Relaxed structures from a DFT study of interstitial Al at the Si core of the 90° Shockley partial in SiC (F-43m)

They can include metastable forms and reference structures, such as a clean host or a free molecule. Learned potentials proposed many of the starting structures, and made any amorphous part.

The host after the guest has left (288 C and 288 Si atoms, net moment 2 μB), relaxed in r2SCAN:
576
Lattice="15.0888 -15.1411 0.0158 16.9147 15.1411 -0.0209 0 0 12.3218" pbc="T T T"
C 12.054 -10.418 0.011
Si 13.835 -9.779 0.009
C 8.445 -7.887 0.022
C 13.824 -7.884 0.009
C 19.136 -7.867 0.006
Si 10.247 -7.255 0.016
Si 15.609 -7.255 0.007
Si 20.907 -7.256 0.009
C 10.284 -5.355 0.017
C 15.648 -5.365 0.006
C 20.929 -5.383 0.009
Si 22.702 -4.79 0.026
Si 6.601 -4.704 0.018
Si 12.097 -4.724 0.012
Si 17.435 -4.735 0.005
C 22.755 -2.904 0.025
C 27.845 -2.919 0.006
C 6.522 -2.821 0.017
C 12.213 -2.832 0.014
C 17.544 -2.846 0
Si 2.88 -2.196 0.002
Si 8.333 -2.162 0.043
Si 14.049 -2.199 0.008
C 14.335 -0.317 0.015
Si 16.119 0.322 0.001
Si 6.109 0.391 0.044
C 16.293 2.211 0.001
C 27.267 2.155 0.003
C 11.093 2.355 0.008
Si 18.09 2.843 -0.004
Si 7.604 2.933 0.047
Si 12.839 2.903 0.008
C 18.16 4.733 0.002
C 23.551 4.68 0.03
C 7.574 4.803 -0.008
C 12.878 4.768 0.008
Si 25.353 5.328 0.007
Si 9.343 5.388 0.011
Si 14.638 5.379 0.004
Si 19.955 5.354 0.006
C 9.342 7.243 0.006
C 14.641 7.256 0.007
C 19.969 7.252 0.003
Si 11.106 7.851 0.025
Si 16.405 7.888 0.001
Si 21.757 7.886 0.009
C 11.083 9.713 0.05
C 16.366 9.775 -0.005
C 21.73 9.786 -0.002
Si 12.828 10.353 0.006
Si 18.13 10.41 -0.008
Si 23.547 2.754 0.065
Si 24.524 -2.328 0.17
C 25.057 -0.503 0.604
C 26.59 -0.496 1.313
C 13.048 -12.937 1.542
Si 14.809 -12.296 1.543
C 14.736 -10.406 1.547
C 20.024 -10.356 1.535
Si 16.503 -9.771 1.547
C 16.491 -7.884 1.547
Si 18.262 -7.251 1.548
C 18.294 -5.37 1.547
Si 9.373 -4.689 1.534
Si 14.778 -4.734 1.549
C 20.154 -2.872 1.542
C 9.419 -2.783 1.5
C 14.892 -2.843 1.549
Si 11.308 -2.157 1.517
Si 16.707 -2.207 1.541
C 22.176 -0.385 1.49
C 11.647 -0.277 1.5
C 16.96 -0.322 1.527
Si 3.455 0.345 1.536
Si 13.464 0.335 1.524
Si 18.776 0.308 1.5
Si 30.17 0.31 1.499
C 3.249 2.233 1.525
C 13.652 2.22 1.543
C 18.97 2.197 1.53
C 8.439 2.373 1.54
Si 15.431 2.847 1.54
Si 20.801 2.802 1.534
Si 4.972 2.917 1.513
Si 10.159 2.901 1.544
C 15.499 4.735 1.544
C 20.85 4.707 1.544
C 26.245 4.662 1.541
C 10.227 4.78 1.545
Si 6.695 5.41 1.528
Si 11.986 5.374 1.548
Si 17.279 5.366 1.542
C 17.292 7.257 1.542
Si 13.749 7.87 1.549
Si 19.072 7.889 1.541
C 13.715 9.747 1.549
C 19.039 9.785 1.535
Si 15.463 10.393 1.535
Si 20.819 10.429 1.535
C 15.369 12.279 1.52
Si 17.107 12.929 1.515
C 16.884 14.82 1.495
Si 11.133 -9.81 1.556
C 11.135 -7.899 1.557
C 21.774 -7.875 1.55
Si 12.932 -7.259 1.553
Si 23.547 -7.294 1.558
Si 7.545 -7.237 1.564
C 12.973 -5.359 1.554
C 23.544 -5.446 1.563
C 7.55 -5.309 1.556
Si 20.07 -4.757 1.55
Si 25.293 -4.841 1.627
C 3.817 -2.817 1.552
Si 21.928 -2.276 1.555
Si 26.966 -2.332 1.554
Si 5.599 -2.139 1.559
C 5.268 -0.256 1.56
Si 26.269 2.724 1.551
Si 22.656 5.326 1.569
C 11.992 7.24 1.56
C 22.668 7.248 1.551
C 25.265 -2.998 1.715
C 24.386 2.104 1.656
Si 23.924 0.229 1.869
Si 8.595 -2.128 3.048
C 29.274 -0.339 3.001
Si 21.347 0.265 3.021
Si 27.399 0.261 2.959
Si 10.831 0.372 3.033
Si 7.575 2.968 3.011
C 15.704 -12.927 3.081
Si 17.452 -12.283 3.082
C 12.05 -10.426 3.092
C 17.39 -10.4 3.087
Si 13.833 -9.784 3.088
Si 19.145 -9.758 3.086
C 8.444 -7.89 3.101
C 13.825 -7.889 3.091
C 19.131 -7.887 3.09
Si 15.609 -7.258 3.089
Si 20.896 -7.276 3.093
Si 10.241 -7.242 3.094
C 15.649 -5.368 3.088
C 20.906 -5.419 3.093
C 10.263 -5.323 3.09
Si 22.672 -4.85 3.097
Si 12.081 -4.707 3.087
Si 17.435 -4.738 3.087
Si 6.649 -4.64 3.095
C 22.679 -3.024 3.092
C 17.541 -2.851 3.082
C 27.847 -2.907 3.101
C 12.163 -2.804 3.081
C 6.639 -2.671 3.089
Si 2.854 -2.198 3.078
Si 14.023 -2.196 3.08
Si 19.332 -2.227 3.08
C 9.179 -0.379 3.078
C 2.586 -0.308 3.053
C 14.283 -0.312 3.072
C 19.555 -0.339 3.059
Si 0.801 0.321 3.053
Si 16.104 0.322 3.067
Si 5.963 0.519 3.109
C 11.022 2.241 3.072
C 16.29 2.209 3.076
C 21.663 2.153 3.097
C 27.242 2.16 3.063
C 5.802 2.372 3.063
Si 18.092 2.838 3.072
Si 29.03 2.816 3.059
Si 12.789 2.855 3.078
C 12.85 4.733 3.087
C 18.162 4.732 3.079
C 23.548 4.678 3.13
C 7.566 4.825 3.076
Si 25.354 5.324 3.089
Si 9.339 5.391 3.074
Si 14.62 5.36 3.083
Si 19.959 5.355 3.083
C 9.34 7.248 3.088
C 14.63 7.241 3.087
C 19.978 7.261 3.08
Si 11.107 7.842 3.104
Si 16.396 7.879 3.081
Si 21.772 7.903 3.086
C 11.092 9.695 3.131
C 16.358 9.766 3.076
C 21.76 9.826 3.076
Si 12.827 10.354 3.094
Si 18.121 10.403 3.072
C 18.017 12.291 3.059
Si 14.463 12.913 3.052
Si 23.536 2.754 3.186
Si 24.36 -2.352 3.268
C 23.849 -0.518 3.731
Si 8.041 0.531 4.061
C 22.312 -0.506 4.405
C 26.735 -0.384 4.546
C 13.032 -12.942 4.62
Si 14.8 -12.301 4.622
C 14.731 -10.411 4.629
C 20.022 -10.362 4.64
Si 11.15 -9.783 4.635
Si 16.5 -9.774 4.627
C 11.141 -7.875 4.635
C 16.488 -7.889 4.629
C 21.777 -7.883 4.642
Si 18.259 -7.256 4.629
Si 23.548 -7.293 4.645
Si 7.544 -7.235 4.64
Si 12.936 -7.248 4.63
C 18.29 -5.378 4.628
C 7.547 -5.304 4.638
C 12.971 -5.349 4.626
Si 20.064 -4.772 4.63
Si 9.369 -4.679 4.639
Si 14.776 -4.73 4.625
C 20.141 -2.898 4.624
C 3.798 -2.832 4.615
C 9.409 -2.766 4.644
C 14.884 -2.839 4.62
Si 21.911 -2.333 4.613
Si 26.96 -2.277 4.631
Si 11.303 -2.154 4.637
Si 16.699 -2.206 4.619
Si 5.565 -2.137 4.607
C 5.115 -0.272 4.587
C 11.639 -0.275 4.619
C 16.932 -0.32 4.611
Si 3.378 0.338 4.601
Si 13.463 0.337 4.615
Si 18.744 0.313 4.599
Si 30.141 0.306 4.562
C 3.235 2.232 4.612
C 13.645 2.221 4.619
C 18.953 2.202 4.616
C 8.42 2.307 4.568
Si 15.43 2.846 4.616
Si 20.78 2.817 4.621
Si 26.34 2.804 4.637
Si 4.959 2.913 4.608
Si 10.183 2.898 4.592
C 15.497 4.733 4.622
C 20.842 4.717 4.628
C 26.281 4.709 4.624
C 10.212 4.76 4.615
Si 22.65 5.338 4.65
Si 6.693 5.397 4.616
Si 11.982 5.365 4.626
Si 17.278 5.363 4.62
C 11.986 7.23 4.641
C 17.29 7.253 4.62
C 22.665 7.256 4.632
Si 13.746 7.862 4.628
Si 19.07 7.884 4.62
C 13.714 9.736 4.628
C 19.034 9.777 4.612
Si 15.459 10.391 4.615
Si 20.812 10.421 4.612
C 15.364 12.28 4.599
Si 17.101 12.928 4.595
C 16.867 14.82 4.566
C 23.546 -5.437 4.65
Si 25.302 -4.833 4.686
C 25.279 -2.98 4.741
C 24.559 2.139 4.741
Si 24.991 0.255 4.953
C 7.664 -0.359 5.639
Si 21.52 0.257 6.046
Si 8.292 -2.152 6.073
C 2.573 -0.314 6.147
C 19.642 -0.34 6.097
C 29.358 -0.343 6.123
Si 0.785 0.318 6.142
Si 16.1 0.323 6.149
Si 27.566 0.26 6.081
Si 5.971 0.35 6.082
C 5.849 2.248 6.139
C 21.695 2.156 6.137
Si 7.558 2.907 6.114
C 18.022 12.292 6.141
Si 14.468 12.903 6.141
C 15.697 -12.929 6.163
Si 17.444 -12.283 6.163
C 12.054 -10.417 6.174
C 17.389 -10.397 6.169
Si 13.835 -9.779 6.171
Si 19.142 -9.743 6.169
C 8.445 -7.88 6.182
C 13.824 -7.884 6.17
C 19.136 -7.871 6.172
Si 15.608 -7.255 6.169
Si 20.907 -7.262 6.177
Si 10.242 -7.237 6.178
C 15.647 -5.364 6.166
C 20.929 -5.388 6.176
C 10.271 -5.319 6.176
Si 22.702 -4.794 6.188
Si 6.595 -4.7 6.176
Si 12.09 -4.71 6.168
Si 17.435 -4.736 6.165
C 22.755 -2.907 6.187
C 27.844 -2.923 6.168
C 6.504 -2.81 6.168
C 12.191 -2.815 6.162
C 17.543 -2.847 6.158
Si 2.863 -2.2 6.159
Si 14.035 -2.197 6.161
Si 19.342 -2.223 6.152
C 14.294 -0.311 6.156
Si 11.009 0.494 6.184
C 16.284 2.211 6.158
C 27.267 2.155 6.166
C 11.077 2.342 6.157
Si 18.086 2.841 6.155
Si 23.547 2.755 6.226
Si 29.041 2.827 6.154
Si 12.836 2.902 6.16
C 18.157 4.732 6.162
C 23.552 4.682 6.19
C 7.581 4.76 6.158
C 12.869 4.762 6.168
Si 25.354 5.331 6.168
Si 9.346 5.368 6.158
Si 14.633 5.376 6.164
Si 19.954 5.353 6.166
C 9.339 7.225 6.167
C 14.636 7.251 6.168
C 19.968 7.251 6.163
Si 11.103 7.841 6.184
Si 16.401 7.884 6.161
Si 21.756 7.885 6.168
C 11.081 9.705 6.21
C 16.361 9.77 6.156
C 21.727 9.786 6.157
Si 12.826 10.348 6.167
Si 18.124 10.404 6.152
Si 24.525 -2.329 6.331
Si 8.829 0.448 6.678
C 25.057 -0.505 6.766
C 26.59 -0.498 7.476
C 22.175 -0.385 7.649
C 13.049 -12.938 7.706
Si 14.809 -12.297 7.707
C 14.736 -10.407 7.71
C 20.027 -10.371 7.699
Si 11.132 -9.805 7.716
Si 16.503 -9.772 7.71
C 11.132 -7.887 7.715
C 16.49 -7.885 7.709
C 21.78 -7.903 7.715
Si 12.932 -7.254 7.711
Si 18.261 -7.252 7.71
Si 23.547 -7.304 7.718
Si 7.549 -7.228 7.724
C 23.543 -5.455 7.724
C 12.97 -5.353 7.71
C 18.293 -5.37 7.707
C 7.552 -5.29 7.715
Si 20.068 -4.756 7.711
Si 14.776 -4.73 7.706
Si 9.363 -4.637 7.696
C 20.152 -2.871 7.702
C 3.814 -2.823 7.712
C 14.888 -2.839 7.701
C 9.394 -2.663 7.662
Si 21.927 -2.276 7.715
Si 26.965 -2.335 7.715
Si 16.706 -2.205 7.696
Si 5.593 -2.149 7.718
Si 11.326 -2.143 7.687
C 5.22 -0.274 7.665
C 11.711 -0.278 7.722
C 16.961 -0.319 7.673
Si 3.42 0.334 7.669
Si 13.505 0.336 7.713
Si 18.777 0.31 7.653
Si 30.171 0.309 7.669
C 3.247 2.226 7.682
C 8.458 2.227 7.672
C 13.652 2.224 7.705
C 18.971 2.199 7.687
Si 26.269 2.726 7.712
Si 20.802 2.804 7.694
Si 4.967 2.906 7.673
Si 10.226 2.909 7.718
Si 15.435 2.85 7.702
C 15.5 4.736 7.704
C 20.852 4.71 7.704
C 26.245 4.666 7.701
C 10.216 4.762 7.711
Si 22.658 5.33 7.729
Si 6.7 5.376 7.697
Si 11.991 5.369 7.712
Si 17.28 5.367 7.702
C 11.986 7.232 7.722
C 17.292 7.257 7.702
C 22.671 7.255 7.712
Si 13.747 7.866 7.71
Si 19.072 7.889 7.702
C 13.712 9.743 7.711
C 19.039 9.783 7.696
Si 15.462 10.391 7.697
Si 20.818 10.426 7.696
C 15.369 12.277 7.683
Si 17.108 12.927 7.68
C 16.886 14.819 7.672
Si 25.292 -4.845 7.788
C 24.386 2.105 7.817
C 25.264 -3.001 7.876
Si 23.923 0.229 8.029
Si 8.08 0.444 8.657
Si 27.4 0.261 9.122
C 15.712 -12.928 9.245
Si 17.461 -12.287 9.248
C 17.393 -10.404 9.248
Si 13.833 -9.783 9.249
Si 19.147 -9.762 9.25
C 13.824 -7.887 9.249
C 19.131 -7.89 9.249
Si 15.608 -7.256 9.248
C 15.647 -5.366 9.246
C 20.905 -5.422 9.249
C 10.259 -5.298 9.248
Si 12.085 -4.704 9.248
Si 17.433 -4.735 9.246
C 12.176 -2.807 9.243
C 17.539 -2.847 9.24
Si 2.871 -2.199 9.246
Si 14.04 -2.19 9.242
Si 19.33 -2.224 9.238
C 2.633 -0.305 9.235
C 14.347 -0.309 9.236
C 19.554 -0.336 9.216
C 29.275 -0.34 9.167
Si 0.823 0.322 9.226
Si 16.137 0.324 9.227
Si 21.347 0.267 9.179
Si 5.92 0.498 9.213
C 16.301 2.213 9.236
C 27.242 2.161 9.224
C 5.806 2.353 9.233
Si 18.099 2.842 9.233
Si 29.031 2.817 9.219
C 18.167 4.736 9.239
C 7.591 4.763 9.24
Si 25.354 5.328 9.249
Si 9.348 5.389 9.249
Si 14.627 5.364 9.246
Si 19.963 5.359 9.244
C 9.338 7.242 9.248
C 14.633 7.245 9.248
C 19.982 7.266 9.241
Si 16.4 7.883 9.242
Si 21.776 7.907 9.248
C 16.362 9.77 9.237
C 21.767 9.834 9.238
Si 18.126 10.407 9.233
C 18.028 12.297 9.222
Si 14.464 12.913 9.214
C 12.05 -10.425 9.251
C 8.445 -7.883 9.261
Si 20.896 -7.281 9.251
Si 10.239 -7.23 9.252
Si 22.671 -4.852 9.256
Si 6.659 -4.634 9.261
C 22.678 -3.025 9.251
C 27.848 -2.908 9.262
C 6.656 -2.657 9.263
Si 8.633 -2.116 9.321
Si 10.955 0.35 9.301
C 11.034 2.242 9.262
C 21.664 2.155 9.257
Si 23.536 2.756 9.346
Si 7.571 2.908 9.286
Si 12.812 2.859 9.254
C 12.855 4.737 9.252
C 23.549 4.681 9.29
Si 11.108 7.841 9.268
C 11.091 9.693 9.292
Si 12.827 10.354 9.256
Si 24.359 -2.353 9.428
C 9.26 -0.323 9.688
C 23.847 -0.518 9.891
C 22.31 -0.506 10.565
C 26.733 -0.384 10.706
Si 30.149 0.307 10.724
C 16.884 14.822 10.732
C 13.036 -12.941 10.78
Si 14.805 -12.301 10.783
C 14.733 -10.41 10.788
C 20.029 -10.363 10.798
Si 11.15 -9.784 10.792
Si 16.501 -9.774 10.788
C 11.142 -7.877 10.789
C 16.488 -7.888 10.788
C 21.779 -7.884 10.789
Si 18.258 -7.255 10.787
Si 23.549 -7.29 10.807
Si 7.547 -7.235 10.803
Si 12.936 -7.249 10.789
C 12.974 -5.352 10.786
C 18.289 -5.376 10.786
C 23.546 -5.434 10.809
C 7.555 -5.305 10.802
Si 20.063 -4.77 10.787
Si 25.302 -4.831 10.847
Si 9.38 -4.685 10.824
Si 14.777 -4.729 10.786
C 20.139 -2.896 10.782
C 3.825 -2.816 10.782
C 14.89 -2.839 10.783
Si 21.91 -2.333 10.773
Si 26.96 -2.276 10.792
Si 11.354 -2.157 10.818
Si 16.705 -2.203 10.781
Si 5.61 -2.142 10.792
C 5.289 -0.256 10.789
C 11.806 -0.294 10.802
C 16.95 -0.317 10.778
Si 3.464 0.345 10.782
Si 13.546 0.331 10.792
Si 18.752 0.314 10.763
C 3.256 2.231 10.777
C 13.669 2.223 10.788
C 18.958 2.205 10.778
C 8.472 2.307 10.828
Si 20.782 2.818 10.782
Si 26.339 2.805 10.797
Si 4.978 2.912 10.799
Si 10.218 2.95 10.799
Si 15.444 2.851 10.78
C 15.506 4.738 10.784
C 20.844 4.719 10.789
C 26.28 4.709 10.784
C 10.227 4.794 10.783
Si 22.651 5.34 10.811
Si 6.7 5.395 10.785
Si 11.996 5.38 10.796
Si 17.284 5.368 10.781
C 11.993 7.241 10.804
C 17.296 7.258 10.781
C 22.667 7.258 10.793
Si 13.752 7.869 10.791
Si 19.076 7.89 10.781
C 13.719 9.742 10.789
C 19.043 9.786 10.773
Si 15.464 10.396 10.776
Si 20.823 10.43 10.776
C 15.37 12.285 10.76
Si 17.11 12.931 10.758
C 25.279 -2.979 10.901
C 9.438 -2.784 10.872
C 24.558 2.139 10.901
Si 24.989 0.256 11.113
Si 8.885 0.523 11.297
Si 21.52 0.256 12.209
Si 27.565 0.261 12.239
C 15.705 -12.927 12.323
Si 17.453 -12.283 12.327
C 17.392 -10.396 12.327
Si 19.145 -9.739 12.328
Si 19.343 -2.223 12.315
C 7.773 -0.389 12.319
C 2.631 -0.308 12.312
C 19.643 -0.341 12.263
C 29.357 -0.342 12.279
Si 0.814 0.322 12.302
Si 10.968 0.505 12.27
C 21.695 2.155 12.299
C 5.877 2.272 12.316
Si 29.042 2.828 12.312
C 18.033 12.3 12.301
Si 14.47 12.906 12.3
